First-principles data

HSE gives an As-on-S substitution in magnesium sulphide (P4₂/mnm, no. 136) (1 in 16) a lattice parameter a of 6.844 angstrom, a lattice parameter c of 4.088 angstrom, an average bond length at the dopant site (4 nearest neighbors) of 2.613 angstrom and a change in cell volume per atom of 1.285 %. r²SCAN predicts that a neutral Ca vacancy defect (12-fold site) in Ca₃Pt₂Ga₉ (C2/m, no. 12) (28-atom cell) has a mean outward NN displacement Δr around the defect of -0.133 angstrom and a maximum change in position of a host atom of 0.775 angstrom. r²SCAN predicts that NbMoPtAl5 (Pmm2) has a DOS within ~0.4 eV of E_F of 0.422 states/eV per atom. r²SCAN predicts that the (101̄0) SrLa₂ surface (P3̄m1, no. 164) (9.8 Å film) (remark: doubtful) has a DOS within ~0.2 eV of E_F of 1.442 states/eV per atom. r²SCAN predicts that the (0001) Pd₃Ag surface (P6₃/mmc, no. 194) (6.9 Å film) has a DOS within ~0.2 eV of E_F of 1.380 states/eV per atom. GGA-PBEsol gives the (100) YCo₂AlC surface (Cmcm, no. 63) (3.8 Å film) a work function Φ of 3.9 eV. GGA-PBEsol gives a neutral Si vacancy defect (site 1 of 5) in Sn₃Si₅C₂Ge₆ (P1, no. 1) (32-atom cell, from the pure elements) a formation enthalpy of 0.7 eV. GGA-PBEsol predicts that Cs₃K₂RbS₆ (Imm2, no. 44) has a transverse sound velocity v_t of the polycrystalline aggregate of 1.252 km/s and an elastic Debye temperature θ_D of 125.3 K. GGA-PBEsol predicts that the (010) TiVO₄ surface (P2₁/m, no. 11) (11.0 Å film) has a work function Φ of 4.9 eV. r²SCAN+SOC predicts that neutral Si on the Ge site (site 5 of 6) in Ge₆Si₅C (Pm, no. 6) (72-atom cell, from the pure elements) (remark: doubtful: it includes the strain energy of another functional's geometry) has a formation enthalpy of -0.1 eV. HSE gives Mg₄SnGe₃N₈ (P1, no. 1) a mixing enthalpy with respect to Pna21 MgGeN₂ and Pna21 MgSnN₂ of 11.21 meV per atom. GGA-PBEsol gives a Ga-on-Pd substitution in TaPd (P4/nmm, no. 129) (1 in 16) a substitution energy E_sub of 0.5 eV. r²SCAN gives an Ag-on-Cu substitution (site 2 of 4) in SrCa₃Cu₄ (P3m1, no. 156) (1 in 16) a DOS within ~0.4 eV of E_F of 0.583 states/eV per atom. r²SCAN predicts that Mg₅LaAg₄ (P4/mmm, no. 123) has a lattice parameter a of 3.310 angstrom and a lattice parameter c of 18.58 angstrom. HSE predicts that NbCoCuIn (F4̄3m, no. 216) has a calculated direct gap E_g,dir of 1.058 eV. HSE predicts that a (11-20) film of TiVC2 (about 7 Å thick (on the ordered crystal's own axes)) has a DOS within ~0.2 eV of E_F of 0.162 states/eV per atom, a spin polarization near E_F of 47.55 % and a maximum local spin moment of 1.163 μB. LDA predicts that P substituting for O (site 2 of 4) in BiIO4 (Pca21) (1 in 16) (remark: doubtful: the moment doesn't fit the electron count, so bands are partly filled on this k-mesh) has a total spin magnetic moment of the cell of 0.594 μB and a maximum local spin moment of 0.166 μB. GGA-PBEsol gives a thin film exposing the (100) face of SrIrNiSb₂ (about 11 Å thick (on the ordered crystal's own axes), with Ru for the outermost Ir) a DOS within ~0.2 eV of E_F of 0.713 states/eV per atom. vdW-DF2 gives a neutral Zn-on-Zr antisite in ZrAuZn4 (P6/mmm) (36-atom cell) a DOS within ~0.4 eV of E_F of 0.355 states/eV per atom. r²SCAN predicts that Cs₂NbClI₅ (I4mm, no. 107) has a DOS within ~0.4 eV of E_F of 0.792 states/eV per atom. MACE-MPA-0 (machine-learned potential) predicts that a Ga-on-Zn substitution in BeZnS₂ (I4̄2d, no. 122) (1 in 8) has a substitution energy E_sub of 0.7 eV. r²SCAN gives a thin film exposing the (101̄0) face of Sc₃Ga (about 11 Å thick, with Fe for the outermost Sc) a work function Φ of 4.1 eV. GGA-PBEsol gives a Zn-on-Cd substitution (site 1 of 2) in Ba₂Cd₂Sb₃ (C2/m, no. 12) (1 in 8) (remark: doubtful: it relaxed to a cell whose proportions differ from the given one's by over 8%) a substitution energy E_sub of 0.2 eV. vdW-DF-cx predicts that BaAgAsTe3 (P21/m) (remark: doubtful: the gap is so narrow that the bands may be crossed or inverted) has a calculated band gap E_g of 0.1 eV.